First-principles data

Pd(111)/cubic perovskite-structured KMgF3(110) | r2SCAN+rVV10 with HSE06 band edges | barrier height Φ_Bn: 4.12 eV